Within B2GP-PLYP-D3(BJ)//ωB97X-D3(BJ), the gas-phase dissociative electron attachment e⁻ + MoO2ClI → MoO2Cl⁻ + I (remark: not checked against measurements; a ground state's spin is unsure) is found to have a 0 K thermochemical threshold energy of 0.87 eV.
Within r2SCAN-D4//ωB97X-D3(BJ), gas-phase HOCO⁺ production via e⁻ + CO(OH)2 → HOCO⁺ + OH + 2e⁻ (parent molecule: carbonic acid) is found to have a 0 K thermochemical threshold energy of 12.76 eV.
the gas-phase dissociative electron attachment e⁻ + SiBr(OMe)3 → Si(OMe)3⁻ + Br was studied in PBE0-D3(BJ)//ωB97X-D3(BJ) (remark: not checked against measurements), where its 0 K thermochemical threshold energy equals 3.04 eV.
the gas-phase dissociative electron attachment e⁻ + Ga(NMe2) → Ga + NMe2⁻ was studied in ωB97M-V//ωB97X-D3(BJ) (remark: not checked against measurements), where its 0 K thermochemical threshold energy equals 2.60 eV.
Within ωB97M-V//ωB97X-D3(BJ), the gas-phase dissociative electron attachment e⁻ + AlCl2(OiPr) → AlCl2⁻ + OiPr (remark: not checked against measurements) is found to have a 0 K thermochemical threshold energy of 2.51 eV.
Within ωB97M-V//ωB97X-D3(BJ), the ionizing collision of an electron with a free SiHClBr2 molecule producing SiHClBr + Br⁺ + 2e (remark: not checked against measurements) is found to have a 0 K thermochemical threshold energy of 15.62 eV.
the gas-phase ion-pair formation e⁻ + InBr3(SMe2) → InBr3⁻ + Me2S⁺ + e⁻ was studied in B2GP-PLYP-D3(BJ)//ωB97X-D3(BJ) (remark: not checked against measurements), where its 0 K thermochemical threshold energy equals 7.27 eV.
the gas-phase dissociative ionization e⁻ + PH2(tBu) → PH(tBu) + H⁺ + 2 e⁻ was studied in ωB97M-V//ωB97X-D3(BJ) (remark: not checked against measurements), where its 0 K thermochemical threshold energy equals 16.93 eV.
the gas-phase dissociative ionization e⁻ + SeCl(OiPr) → Se(OiPr) + Cl⁺ + 2 e⁻ was studied in ωB97M-V//ωB97X-D3(BJ) (remark: not checked against measurements), where its 0 K thermochemical threshold energy equals 15.61 eV.
Within PBE0-D3(BJ)//ωB97X-D3(BJ), the gas-phase dissociative electron attachment e⁻ + SnEt3Cl → SnEt2Cl⁻ + C2H5 (remark: not checked against measurements) is found to have a 0 K thermochemical threshold energy of 0.44 eV.
Within ωB97M-V//ωB97X-D3(BJ), the gas-phase dissociative ionization e⁻ + BMe2(OtBu) → BMe2 + OtBu⁺ (rearranged) + 2 e⁻ (remark: not checked against measurements) is found to have a 0 K thermochemical threshold energy of 11.65 eV.
Within PBE0-D3(BJ)//ωB97X-D3(BJ), the gas-phase dissociative electron attachment e⁻ + ZrH2F2 → ZrH2F + F⁻ (remark: not checked against measurements) is found to have a 0 K thermochemical threshold energy of 3.55 eV.